Calculated properties

At the PET-OMAD-S (machine-learned potential) level, AgCuAl₂Se₄ (I-42m, #121) shows an elastic constant C44 of 29.67 GPa, a Poisson's ratio (Hill average) of 0.346, a longitudinal speed of sound in a polycrystal of 4.356 km/s, a transverse speed of sound in a polycrystal of 2.112 km/s and an elastic Debye temperature of 249.8 K.